TiNi5 (010) (Cmmm), 15.8 Å film | MS-PBEl | near-Fermi-level density of states (DOS, window half-width ≈ 0.2 eV) 1.086 states/eV per atom
Hf2CN (P4/nmm) | MS1 | near-Fermi-level density of states (DOS, window half-width ≈ 0.2 eV) 0.179 states/eV per atom
PdSe (P42/mmc) | r²SCAN+SOC | near-Fermi-level density of states (DOS, window half-width ≈ 0.2 eV) 0.300 states/eV per atom | mean Fermi speed 2.247 10⁵ m/s
Pd2Ni3 (R-3m) | r2SCAN | near-Fermi-level density of states (DOS, window half-width ≈ 0.2 eV) 1.204 states/eV per atom | spin polarization P close to the Fermi level -69.96 % | max. atomic spin moment ms 0.890 Bohr magnetons
TaWMo (110) (I4mm), 13.5 Å film | HISS+SOC | near-Fermi-level density of states (DOS, window half-width ≈ 0.2 eV) 0.448 states/eV per atom
Hf5CoZn4 (P4/mmm), (110) surface, 4.6 Å film | r2SCAN | near-Fermi-level density of states (DOS, window half-width ≈ 0.2 eV) 0.986 states/eV per atom
Fe3Ga2 (R-3m) | vdW-DF-cx | near-Fermi-level density of states (DOS, window half-width ≈ 0.2 eV) 0.625 states/eV per atom | spin polarization P close to the Fermi level -33.92 % | max. atomic spin moment ms 2.201 Bohr magnetons
Sc5PtAu4 (110) (P4/mmm), 4.7 Å film | r2SCAN (remark: doubtful) | near-Fermi-level density of states (DOS, window half-width ≈ 0.2 eV) 0.916 states/eV per atom
Zr2PtSi2 (Immm) | r²SCAN-L | near-Fermi-level density of states (DOS, window half-width ≈ 0.2 eV) 0.560 states/eV per atom
CaNiO3 (100) (I4/mcm), 10.1 Å film | HSE06 (remark: doubtful) | near-Fermi-level density of states (DOS, window half-width ≈ 0.2 eV) 0.097 states/eV per atom
Sc6Sn2N (111) (Fm-3m), 10.3 Å film | r²SCAN+D3(BJ)-ATM | near-Fermi-level density of states (DOS, window half-width ≈ 0.2 eV) 1.183 states/eV per atom
AgCu2Al4 (100) (I4mm), 5.5 Å film | HSE06 (remark: doubtful: the cells may differ in a second way, such as a distortion that only some of them made, so their differences needn't come from the stated change) | near-Fermi-level density of states (DOS, window half-width ≈ 0.2 eV) 0.261 states/eV per atom
Zr3Ga7 (110) (C2/m), 7.7 Å film | v2-sregTM | near-Fermi-level density of states (DOS, window half-width ≈ 0.2 eV) 0.409 states/eV per atom
Ti2VSn, (110)-cut slab, about 12 Å thick (on the ordered crystal's own axes) | PBEsol | near-Fermi-level density of states (DOS, window half-width ≈ 0.2 eV) 1.152 states/eV per atom
Mg2LaZn4 (100) (I4/mmm), 3.5 Å film | PBEsol | near-Fermi-level density of states (DOS, window half-width ≈ 0.2 eV) 0.907 states/eV per atom
Ba5Ca, (10-10) film, about 13 Å thick ({11-20} on the underlying hexagonal axes) | SOGGA (remark: doubtful: the cells may differ in a second way, such as a distortion that only some of them made, so their differences needn't come from the stated change) | near-Fermi-level density of states (DOS, window half-width ≈ 0.2 eV) 1.579 states/eV per atom
MgHfBi (P4/nmm), (100) surface, 6.5 Å film | r²SCAN+SOC | near-Fermi-level density of states (DOS, window half-width ≈ 0.2 eV) 0.608 states/eV per atom
MgSn2 (C2/m), (110) surface, 9.2 Å film | PBEsol | near-Fermi-level density of states (DOS, window half-width ≈ 0.2 eV) 0.508 states/eV per atom
TaNbCrRu (P4mm) | LDA | near-Fermi-level density of states (DOS, window half-width ≈ 0.2 eV) 0.446 states/eV per atom | mean Fermi speed 3.596 10⁵ m/s
NbNiCuAl (F-43m), (110) surface, 6.3 Å film | HSE12 | near-Fermi-level density of states (DOS, window half-width ≈ 0.2 eV) 0.336 states/eV per atom
Nb4CuGaC2 (11-20) (P-6m2), 4.7 Å film | r2SCAN | near-Fermi-level density of states (DOS, window half-width ≈ 0.2 eV) 0.490 states/eV per atom
ScPd7Ge2, (100) film, about 8 Å thick (on the ordered crystal's own axes) | r2SCAN | near-Fermi-level density of states (DOS, window half-width ≈ 0.2 eV) 0.365 states/eV per atom
PdV2S2Se4 (C2/m), two-dimensional structure, 1 layer | r²SCAN+SOC | near-Fermi-level density of states (DOS, window half-width ≈ 0.2 eV) 0.234 states/eV per atom
Hf2GaC (11-20) (R-3m), 4.9 Å film | HSE06 | near-Fermi-level density of states (DOS, window half-width ≈ 0.2 eV) 0.461 states/eV per atom
InAlAsSb (Pmmn) | PBEsol | near-Fermi-level density of states (DOS, window half-width ≈ 0.2 eV) 0.390 states/eV per atom
Mg8In3 (100) (C2/m), 9.6 Å film | r2SCAN (remark: doubtful) | near-Fermi-level density of states (DOS, window half-width ≈ 0.2 eV) 0.530 states/eV per atom
Y2CuTe (100) (Cmcm), 8.1 Å film | r2SCAN | near-Fermi-level density of states (DOS, window half-width ≈ 0.2 eV) 0.916 states/eV per atom
Nb5Ir4Pd (P4/mmm) | r²SCAN-L | near-Fermi-level density of states (DOS, window half-width ≈ 0.2 eV) 0.820 states/eV per atom
CoAg2Cu3 (P-3m1), (11-20) surface, 8.0 Å film | r2SCAN | near-Fermi-level density of states (DOS, window half-width ≈ 0.2 eV) 0.424 states/eV per atom | spin polarization P close to the Fermi level -15.96 % | max. atomic spin moment ms 2.073 Bohr magnetons
corundum-type V2O3 (10-11) (R-3c), 7.9 Å film | vdW-DF-cx (remark: doubtful) | near-Fermi-level density of states (DOS, window half-width ≈ 0.2 eV) 0.520 states/eV per atom | spin polarization P close to the Fermi level 51.27 % | max. atomic spin moment ms 1.836 Bohr magnetons
Ta2RuN3 (P-62m), (10-10) surface, 17.7 Å film | WC | near-Fermi-level density of states (DOS, window half-width ≈ 0.2 eV) 0.580 states/eV per atom
MnFe2B (100) (I-4), 8.3 Å film | HSE06 | near-Fermi-level density of states (DOS, window half-width ≈ 0.2 eV) 0.267 states/eV per atom | spin polarization P close to the Fermi level -2.21 % | max. atomic spin moment ms 3.952 Bohr magnetons